DFT results

SmLuS2F2 (P63mc) was studied in DFT (PBE), where its ρ_calc equals 5.91 g cm⁻³ and its energy relative to competing phases equals 20 meV atom⁻¹.